According to r2SCAN+U, Na₂LiMoCl₆ (space group R3) has a mean atomic volume of 23 Å³ per atom. At the r²SCAN level, La₂Ag₂In₃ (space group C2/m) shows a mean atomic volume of 26 Å³ per atom. According to r²SCAN, CaAu₂Ge (space group Pnma) has a mean atomic volume of 20 Å³ per atom. According to r²SCAN, rubidium hydroxide (space group Cmc2₁) has a mean atomic volume of 16 Å³ per atom. According to r²SCAN, Li₂CdW₂O₈ (space group P1̄) has a mean atomic volume of 11 Å³ per atom. According to r2SCAN+rVV10, RaBi₂O₄ (space group C2/m) has a mean atomic volume of 20 Å³ per atom. According to r²SCAN, TaAu2 (space group I4/mmm) has a mean atomic volume of 17 Å³ per atom. According to r2SCAN+rVV10, Hg₃Cd₃Sb₂Br₆ (space group P3̄m1) has a mean atomic volume of 32 Å³ per atom.